SrPd$_4$Si (Pmma), barium dopant on a strontium site, 1-in-4 replacement by hybrid DFT (HSE06) => substitutional energy 0.3 eV
LaAuSTe (Pbcm), arsenic dopant on a sulfur site, 1-in-8 replacement by MACE-MPA-0+D3(BJ) (machine-learned potential) => substitutional energy 1.7 eV